{"compound": "Mn1 S2 Zn1", "space_group": "Pna2₁", "method": "HSE06", "volume [Å³/atom]": 21.1}